DFT-r2SCAN run on Al5Cu [P-3m1, No. 164], -4.5% uniaxial strain along [0001], other dimensions held finished: lowest zone-centre optic mode frequency (negative when imaginary) = 37.09 1/cm
PBEsol+D3(BJ) run on w-boron nitride, -1.5% uniaxial strain along [0001] finished: lowest zone-centre optic mode frequency (negative when imaginary) = 469.2 1/cm, average ε∞ = 4.615; vs measured: unstrained BN (zincblende, F-43m): electronic permittivity 4.5
GFN1-xTB (tight binding) run on WZ aluminum arsenide, +3% biaxial strain in the (0001) plane, other dimensions held finished: lowest zone-centre optic mode frequency (negative when imaginary) = 48.09 1/cm
DFT-PBEsol run on ordered Cd0.5Zn0.5S [P-4m2, No. 115], at 1.5 GPa finished: lowest zone-centre optic mode frequency (negative when imaginary) = 59.52 1/cm, average ε∞ = 6.247, direction-averaged n(0) = 2.499
DFT-PBEsol run on ordered Ga0.25Al0.75N [P-43m, No. 215], +1.6% biaxial strain in the (001) plane, other dimensions held finished: lowest zone-centre optic mode frequency (negative when imaginary) = 240.4 1/cm, average ε∞ = 4.992, direction-averaged n(0) = 2.234, ne − no = 0.000
DFT-PBEsol run on Al2InP2As [Imm2, No. 44], on the lattice of GaAl2P2As finished: lowest zone-centre optic mode frequency (negative when imaginary) = 64.19 1/cm
DFT-PBE run on ordered AlSe0.5S0.5, two-dimensional (2D) nanosheet finished: lowest zone-centre optic mode frequency (negative when imaginary) = 36.60 1/cm
RPBE+U run on wurtzite zinc selenide [P63mc, No. 186] finished: lowest zone-centre optic mode frequency (negative when imaginary) = 54.18 1/cm, average ε∞ = 6.404; vs measured: ZnSe (phase not stated): electronic permittivity 5.9 (optical dielectric constant)
DFT (LDA) run on CdHgSe2 [P-4m2] finished: lowest zone-centre optic mode frequency (negative when imaginary) = 24.01 1/cm
DFT-r2SCAN run on cubic Cs3AlF6 [Fm-3m], -0.5% uniaxial strain along [110] finished: lowest zone-centre optic mode frequency (negative when imaginary) = -35.56 1/cm, average ε∞ = 2.208, direction-averaged n(0) = 1.486
DFT-PBE run on IrNa4O4 [I4/m, No. 87], at 10 GPa finished: lowest zone-centre optic mode frequency (negative when imaginary) = 163.3 1/cm
SevenNet-0 (machine-learned potential) run on TiSiO4 [P2] finished: lowest zone-centre optic mode frequency (negative when imaginary) = 27.10 1/cm
DFT-PBE run on CoMnV2As2 [R3m, No. 160], -1.5% biaxial strain in the (11-20) plane finished: lowest zone-centre optic mode frequency (negative when imaginary) = 141.8 1/cm
DFT-PBE run on PdTe2 [Pa-3], at 4 GPa finished: lowest zone-centre optic mode frequency (negative when imaginary) = 51.73 1/cm
DFT-PBE run on antifluorite rubidium selenide [Fm-3m, No. 225], +2.4% biaxial strain in the (110) plane, other dimensions held finished: lowest zone-centre optic mode frequency (negative when imaginary) = 68.92 1/cm, average ε∞ = 3.327, direction-averaged n(0) = 1.824
DFT-PBEsol run on CSi3O8 [Cmmm, No. 65] finished: lowest zone-centre optic mode frequency (negative when imaginary) = -652.9 1/cm, average ε∞ = 4.259, direction-averaged n(0) = 2.064
vdW-DF-cx run on InS [P63/mmc] finished: lowest zone-centre optic mode frequency (negative when imaginary) = 27.69 1/cm
DFT-PBE run on ordered Ge0.25Si0.75 [P-4m2, No. 115] finished: lowest zone-centre optic mode frequency (negative when imaginary) = 123.0 1/cm
MACE-MPA-0 (machine-learned potential) run on BaRu2Bi2 [I4/mmm] finished: lowest zone-centre optic mode frequency (negative when imaginary) = 57.67 1/cm
DFT-PBE run on AlGaBAs3 [P3m1, No. 156], +1.6% biaxial strain in the (0001) plane finished: lowest zone-centre optic mode frequency (negative when imaginary) = 61.03 1/cm
PET-OMAD-S (machine-learned potential) run on W2Nb2Si3Ge [Pmm2] finished: lowest zone-centre optic mode frequency (negative when imaginary) = 84.49 1/cm
DFT-PBE run on In2BAlN4 [Cm] finished: lowest zone-centre optic mode frequency (negative when imaginary) = -422.4 1/cm
DFT-r2SCAN run on CuScOSe [Pmm2, No. 25] finished: lowest zone-centre optic mode frequency (negative when imaginary) = 69.17 1/cm
MACE-MPA-0 (machine-learned potential) run on NiMnAs2 [P-3m1, No. 164] (remark: not the ground state; doubtful: it relaxed to a cell whose proportions differ from the given one's by over 8%) finished: lowest zone-centre optic mode frequency (negative when imaginary) = 115.9 1/cm
DFT-PBE run on tetragonal tungsten trioxide [P4/nmm, No. 129], +1% uniaxial strain along [110] finished: lowest zone-centre optic mode frequency (negative when imaginary) = -244.9 1/cm
DFT-PBE run on ScInS3, sheet, on the lattice of ScInSe3 finished: lowest zone-centre optic mode frequency (negative when imaginary) = 31.02 1/cm
DFT (LDA) run on Hg2SeS [P-4m2], -3.6% biaxial strain in the (100) plane finished: lowest zone-centre optic mode frequency (negative when imaginary) = 13.78 1/cm
PET-MAD-S 1.6 (machine-learned potential) run on trigonal barium disilicide finished: lowest zone-centre optic mode frequency (negative when imaginary) = 136.1 1/cm
DFT-PBE run on chalcopyrite copper gallium diselenide [I-42d, No. 122], at 2 GPa finished: lowest zone-centre optic mode frequency (negative when imaginary) = 61.66 1/cm
MACE-MPA-0 (machine-learned potential) run on BiRbSe2 [R-3m, No. 166] finished: lowest zone-centre optic mode frequency (negative when imaginary) = 45.28 1/cm
PET-OMat-S (machine-learned potential) run on mercury indium sulfide [I-4, No. 82] finished: lowest zone-centre optic mode frequency (negative when imaginary) = 48.39 1/cm
r2SCAN+D4 run on Li4PH [I41/a] finished: lowest zone-centre optic mode frequency (negative when imaginary) = 114.3 1/cm, average ε∞ = 5.585, direction-averaged n(0) = 2.363